DFT results

crystal; symmetry; system; functional; remark; ρλ along the c-axis [10⁻¹⁶ Ω m²]
tetragonal BaRu2P2 (barium ruthenium phosphide); I4/mmm, No. 139; -; PBE; -; 32.60
hexagonal ReSnSe4 (rhenium tin selenide); P-6m2, No. 187; -; PBE+D3(BJ); -; 98.01
tetragonal RuNiGeSi; P4mm, No. 99; -; PBEsol; -; 16.80
LaCd2Ge2; P-3m1; -; PBEsol; -; 14.46
W2MoN3; P-6m2; -; PBE; -; 7.201
WNbC; P3m1; on the lattice of TaNbC; PBEsol; -; 9.766
tetragonal HfTi2N3 (hafnium titanium nitride); I4/mmm, No. 139; -; PBE; -; 22.54
tetragonal LaRu2Ge2 (lanthanum ruthenium germanide); I4/mmm, No. 139; -; PBEsol; -; 9.485
tetragonal LaRh2Ge2 (lanthanum rhodium germanide); I4/mmm, No. 139; -; PBEsol; -; 10.11
tetragonal MgRhGe3 (magnesium rhodium germanide); I4mm, No. 107; -; PBEsol; -; 33.35
α-Sc; -; -; PBEsol; -; 5.060
trigonal TiTa2CN2; P-3m1, No. 164; -; PBEsol; -; 6.113
ThCr2Si2-type BaRu2As2; -; -; PBE; -; 35.24
tetragonal Hf2NbCN2; I4mm, No. 107; -; PBEsol; -; 21.46
hexagonal Sr-Au compound SrAu5; P6/mmm, No. 191; -; PBEsol; -; 8.597
ThCr2Si2-type YIr2Si2; -; -; PBEsol; -; 11.24
NiAs-type VP; -; -; PBE; -; 12.81
tetragonal RuIrGeSi; P4mm, No. 99; -; PBEsol; -; 10.04
tetragonal IrO2 (iridium oxide); P42/mnm, No. 136; at 8 GPa; PBEsol; -; 15.07
Bi; P63/mmc; -; LDA; doubtful; 7.957
hexagonal Be; P63/mmc, No. 194; at 16 GPa; PBEsol; -; 24.52
epsilon-ZrH2; I4/mmm; -; PBEsol; -; 18.52
Ni2In3; P-3m1; at 9 GPa; PBEsol; -; 17.44
tetragonal Co2YSi2 (cobalt yttrium silicide); I4/mmm, No. 139; -; PBE; -; 10.99
1T-PdSe2; P-3m1; -; rev-vdW-DF2; doubtful; 15.41
D022 TaAl3; I4/mmm; at 4 GPa; PBEsol; -; 41.58
trigonal Rh-Co-Al compound RhCo2Al3; P-3m1, No. 164; -; PBE; -; 17.21
trigonal Ni-Ag-In-Bi compound Ni3AgInBi; P3m1, No. 156; -; PBEsol; -; 19.12
Hf2VCN2; P3m1; on the lattice of Hf2ZrCN2; PBE; -; 64.85
rhombohedral Ag-Al compound AgAl; R-3m, No. 166; -; PBE; -; 10.84
Ta2TiC3; P-3m1; on the lattice of Hf2TiC3; PBE; -; 9.347
rhombohedral ordered W0.8Mo0.2; R-3m, No. 166; -; PBEsol; -; 7.748